DFT results

GaGd3N (Pm-3m, No. 221)
functional: r²SCAN
permittivity at 633 nm (ε1): 8.6
permittivity at 633 nm (ε2): 22

Mg3Ce (Fm-3m, No. 225)
functional: r²SCAN
interband ε2 (3 eV): 7.9
interband ε2 (5 eV): 6.4